According to LDA, Y3Sc2AlN6 (P3m1, No. 156) (ordered P3m1 structure with 14% unlike-atom pairs) (remark: doubtful: it includes the strain energy of another functional's geometry) has an energy relative to the P3m1 order with 29% unlike pairs of 6.465 meV/atom.